Computed values

When the band of the Si-O stretch of OH bonded to Si (the lower in wavenumber of 2 such; one mode per cell) at the reacting site after the step O-H* + SiMe2(NMe2)2 → O-SiMe(NMe2)2* + CH4 on hydroxylated α-cristobalite SiO2(101) (single silanols, 4.9 OH/nm²) (A_cell = 1.6 nm²) is calculated with r2SCAN+rVV10 (remark: such values missed their lab check in r2SCAN+rVV10; the product may have lower forms), the harmonic vibrational wavenumber ν̃ is 910 cm⁻¹ and the harmonic frequency of the deuterated isotopologue (D replacing H) is 911 cm⁻¹.